Compound; Space group; Case; Theory; Remark; Result
monoclinic hafnia; -; Si–Cu complex (Si_Hf–Cu_i), charge -1, atom: O with 1 Si at 1.69 Å and 2 Hf at 2.09 to 2.15 Å, 1.7 Å from the defect; PBEsol ΔSCF on r²SCAN geometries; such values missed their lab check; "O 1s core-level shift relative to the same site in the perfect crystal 0.51 eV; O 1s XPS chemical shift vs. the mean of all oxygen sites in the defect-free crystal 0.28 eV"
amorphous SiO2 on the (-201) surface of β-Ga2O3; -; "O atom (bonded to 1 H at 0.96 Å and 3 Ga at 1.98 to 2.14 Å; bonded to the added H; 1.3 Å into the β-Ga2O3 from the interface) at interstitial H (charge +1; 0.3 Å into the β-Ga2O3 from the interface) in a stack"; HSE06 ΔSCF; "atoms' shifts narrowly missed their lab check; one small model of the interface; a lower structure may be missing"; O 1s BE shift vs. the same atom without the defect 3.19 eV
clean (111) surface of iridium; -; "O atom (in C10H9Co2O4; bonded to C; O-C 1.17 Å; one of 2 alike) of reacted dicobalt hexacarbonyl tert-butylacetylene (split into C10H9Co2O4 (on Ir), 2 × CO (on Ir) and H (on Ir)), adsorption density 0.63 nm⁻²"; r²SCAN ΔSCF on r²SCAN+rVV10 geometries; "not checked against measurements; other products may be lower"; "ΔEB(O 1s) + Φ(adsorbate-free surface), relative to gaseous Co2(CO)6(HC≡CtBu), O bonded to C -3.02 eV; initial-state part of the O 1s shift (relative to O bonded to C in gaseous CCTBA, after adding the adsorbate-free surface's work function) -0.48 eV; final-state (screening) part of the O 1s shift (relative to O bonded to C in gaseous CCTBA, after adding the adsorbate-free surface's work function) -2.54 eV"
amorphous In-Zn oxide (In:Zn = 1:3); -; O atom (neighbours Zn at 1.98 Å (which has 4 O), Zn at 2.02 Å (4 O), In at 2.17 Å (5 O), In at 2.37 Å (6 O)), defect-free, quenched sample 6; LAK ΔSCF on r²SCAN geometries; "not checked against measurements; a learned potential made the glass"; O 1s BE shift vs. mean O BE of the defect-free film 0.33 eV
amorphous ternary oxide containing gallium and zinc in a mole ratio of 1 to 2; -; "O atom (neighbours Zn at 1.87 Å (which has 4 O), Ga at 1.91 Å (3 O), Zn at 2.00 Å (4 O), Zn at 2.14 Å (5 O); 2.58 Å from the defect) at an O vacancy holding one H (charge -1; as H on metal; the missing O was bonded to 1 Ga and 3 Zn; nearest metals Zn at 1.7 Å, Ga at 1.9 Å, Zn at 1.9 Å, Zn at 2.0 Å and Zn at 3.5 Å)"; HSE06 ΔSCF on r²SCAN geometries; "not checked against measurements; a learned potential made the glass; it may ionize in a larger cell; metals trap two of the electrons, and in HSE06 such forms are almost never as stable as charge +1; without the cell's charged background, about 0.2 eV higher per unit of positive charge"; O 1s BE shift vs. mean O BE of the defect-free film -0.53 eV
amorphous ternary oxide containing indium and gallium in a mole ratio of 1 to 2; -; O atom (neighbours Ga at 1.87 Å (which has 4 O), In at 2.08 Å (5 O), In at 2.11 Å (5 O)), undefected host, quenched structure no. 8; r²SCAN ΔSCF; "not checked against measurements; a learned potential made the glass"; O 1s BE shift vs. mean O BE of the defect-free film -0.16 eV
all-amorphous HfO2-on-InGa3Zn2O8 stack; -; "O atom (bonded to 1 N at 1.26 Å and 1 Zn at 1.96 Å with an angle of 110°; bonded to the added N; 0.5 Å into the amorphous InGa3Zn2O8 from the interface) at an O vacancy with added N (charge +4; spin moment 1 μB; 0.3 Å into the amorphous HfO2 from the interface) in a stack"; HSE06 ΔSCF; "atoms' shifts narrowly missed their lab check; one small model of the interface; the mean of any spin-split line; includes a wider rearrangement of the stack; atoms move off their sites"; O 1s BE shift vs. the same atom without the defect 2.81 eV
nitrided SiO2 on the polar faces of 4H-SiC; -; "O atom (bonded to 1 H at 1.02 Å and 1 Si at 1.58 Å with an angle of 109°; bonded to the added H; 1.3 Å into the amorphous SiO2 from the interface at the C face (000-1) of 4H-SiC) at interstitial H (charge -1; 0.5 Å into the amorphous SiO2 from the interface at the C face (000-1) of 4H-SiC) in a stack"; HSE06 ΔSCF; "atoms' shifts narrowly missed their lab check; one small model of the interface; its carriers may lie in a trap of the stack's own; the H stays a proton, with its electrons on the stack's own atoms"; EB − ⟨EB⟩ for O 1s (average taken inside the amorphous SiO2 without the defect) -2.39 eV
amorphous ternary oxide containing gallium and zinc in a mole ratio of 5 to 1; -; O atom (neighbours Ga at 1.80 Å (which has 4 O), Ga at 1.92 Å (6 O), Zn at 1.95 Å (4 O)), undefected host, quenched structure no. 7; HSE06 ΔSCF on r²SCAN geometries; "not checked against measurements; a learned potential made the glass"; O 1s BE shift vs. mean O BE of the defect-free film -0.36 eV
zirconium silicate; I4_1/amd; Y–H complex (Y_Zr–H_i), charge 0, atom: O with 1 H at 0.99 Å, 1 Si at 1.70 Å, 1 Zr at 2.33 Å and 1 Y at 2.52 Å, 1.0 Å from the defect; r²SCAN ΔSCF; such values missed their lab check; "O 1s core-electron binding energy shift (ΔCEBE) relative to the pristine lattice 2.43 eV; initial-state component of the oxygen 1s XPS chemical shift, referenced to the defect-free host 1.81 eV; final-state contribution to the O 1s core-level shift relative to the perfect crystal 0.62 eV"
amorphous In-Ga-Zn oxide (In:Ga:Zn = 2:1:2); -; O atom (of those within 4 Å) whose 1s level changes most at interstitial H (charge -1); r²SCAN ΔSCF; "not checked against measurements; a learned potential made the glass; without the cell's charged background, about 0.2 eV higher per unit of positive charge; some sites aren't minima in HSE06; some sites include a lasting rearrangement of the glass; most sites probably have a lower form"; mean core-level binding-energy shift ΔEB of O 1s (4 sites bonded to 1 In and 3 Zn, zero at the O average of the defect-free film) -0.38 eV
amorphous In-Ga-Zn-O (In:Ga:Zn = 3:1:1); -; O atom (neighbours Zn at 1.96 Å (which has 4 O), Zn at 2.05 Å (4 O), In at 2.15 Å (6 O), In at 2.21 Å (6 O)), undefected host, quenched structure no. 5; HSE06 ΔSCF on r²SCAN geometries; "not checked against measurements; a learned potential made the glass"; O 1s BE shift vs. mean O BE of the defect-free film -0.48 eV
hydroxylated hexagonal La2O3(0001), with 10.0 OH per nm²; -; "surface O atom (bonded to H and 2 La, and to Ta of the adsorbate; donating an H bond to O; 0.1 Å above the adsorbate-free surface's top heavy atom) beside the adsorbed product of the step O-H* + Ta(NMe2)5 → O-Ta(NMe2)4* + HNMe2, coverage 0.83 per nm²"; PBEsol ΔSCF on r²SCAN+rVV10 geometries; "its lab check passed, but had no case like this; one of several forms of this termination; the surface is metastable, as it has a lower form; the substrate's O line converged slowly; the product may have lower forms; a little less sure, as it converged slowly"; oxygen 1s core-electron binding energy shift (ΔCEBE) from the same level in the substrate 2.29 eV
amorphous ternary oxide containing indium and zinc in a mole ratio of 5 to 1; -; O atom (neighbours In at 2.04 Å (which has 6 O), In at 2.09 Å (6 O), In at 2.09 Å (5 O)), undefected host, quenched structure no. 5; r²SCAN ΔSCF; "not checked against measurements; a learned potential made the glass"; O 1s BE shift vs. mean O BE of the defect-free film -0.44 eV
sandwich of non-crystalline Al2O3 between tungsten (110) slabs enriched in oxygen by 6.2 atoms per nm²; -; "O atom (bonded to 2 Al at 1.84 to 1.88 Å and 2 W at 2.14 to 2.23 Å; 2.8 Å from the defect's centre; 1.7 Å into the amorphous Al2O3 from the electrode's outer plane) at H on O's site (1.5 Å into the amorphous Al2O3 from the electrode's outer plane) in a stack"; PBEsol ΔSCF on r²SCAN geometries; "atoms' shifts narrowly missed their lab check; one small model of the interface; the stack has a lower, rebuilt form; includes a wider rearrangement of the stack; atoms move off their sites"; "O 1s BE shift vs. the same atom without the defect 0.67 eV; O 1s chemical shift due to initial-state effects, relative to the same atom in the defect-free system 0.52 eV; final-state component of the O 1s CLS vs. the same atom in the defect-free cell 0.15 eV"
bare (010) face of beta-Ga2O3; -; O atom (bonded to Mo) of intact adsorbed MoO2Cl2, adsorption density 0.73 nm⁻²; HSE06 ΔSCF on r²SCAN+rVV10 geometries; "not checked against measurements; the surface is metastable, as it has a lower form; at best metastable, as a reacted form is lower; less sure, as electrons probably drifted into a level that the hole pulls down"; O 1s binding energy shift relative to O bonded to Mo in gas-phase MoO2Cl2 -1.35 eV
In2O3 (amorphous); -; "O atom (neighbours In at 2.13 Å (which has 5 O), In at 2.16 Å (5 O), In at 2.18 Å (6 O), In at 2.28 Å (5 O); 2.53 Å from the defect) at an O vacancy holding one H (charge +1; as H on metal; the missing O was bonded to 4 In; nearest metals In at 2.0 Å, In at 2.1 Å, In at 2.2 Å, In at 2.9 Å and In at 3.5 Å)"; LAK ΔSCF on r²SCAN geometries; "not checked against measurements; a learned potential made the glass; without the cell's charged background, about 0.2 eV higher per unit of positive charge"; O 1s BE shift vs. mean O BE of the defect-free film 0.32 eV
Al2O3 on Al0.25Ga0.75N(0001); -; "O atom (bonded to 2 Al at 1.82 to 1.83 Å and 1 Ga at 1.95 Å; 2.5 Å from the defect's centre; 1.0 Å into the amorphous Al2O3 from the interface at the Ga face (0001) of Al0.25Ga0.75N) at an O vacancy (charge +1; spin moment 1 μB; 3.0 Å into the amorphous Al2O3 from the interface at the Ga face (0001) of Al0.25Ga0.75N) in a stack"; PBEsol ΔSCF on HSE06 geometries; "atoms' shifts narrowly missed their lab check; one small model of the interface; the glass has partly ordered; the mean of any spin-split line"; O 1s BE shift vs. the same atom without the defect 0.50 eV
bare 4H-SiC(11-20); -; O atom (bonded to H and C) of intact adsorbed acetic acid, adsorption density 0.93 nm⁻²; r²SCAN ΔSCF on r²SCAN+rVV10 geometries; "not checked against measurements; at best metastable, as a reacted form is lower"; "XPS chemical shift of O 1s vs. O bonded to H and C in the free AcOH molecule -2.25 eV; initial-state O 1s core-level shift vs. O bonded to H and C in gas-phase AcOH -0.08 eV; final-state (screening) part of the O 1s shift relative to O bonded to H and C in gaseous AcOH -2.17 eV"
HfO2/SiO2 on s-Si0.75Ge0.25(001) (pseudomorphic to Si); -; "O atom (bonded to 2 Si at 1.65 to 1.66 Å with an angle of 160°; 2.7 Å from the defect's centre; 2.4 Å into the amorphous SiO2 from the Si0.75Ge0.25/SiO2 interface at the channel's upper face) at a Si dangling bond (backed by one Ge, one O and one Si) with added OH (charge 0; 0.2 Å into the amorphous SiO2 from the Si0.75Ge0.25/SiO2 interface at the channel's upper face) in a stack"; HSE06 ΔSCF; "atoms' shifts narrowly missed their lab check; one small model of the interface; the alloy is an ordered stand-in"; O 1s CLS vs. the average BE in the interior of the defect-free a-SiO2 layer atop the channel 0.31 eV
zinc-blende ZnS(110), with one H2S for each top Zn, a third of them split into SH and H; -; "O atom (bonded to Mo; accepting an H bond from S; one of 2 alike) of intact adsorbed MoO2Cl2, coverage 0.82 per nm²"; PBEsol ΔSCF on r²SCAN+rVV10 geometries; "not checked against measurements; the surface is metastable, as it has a lower form; less sure, as electrons probably drifted into a level that the hole pulls down"; O 1s binding energy shift relative to O bonded to Mo in gas-phase MoO2Cl2 -2.56 eV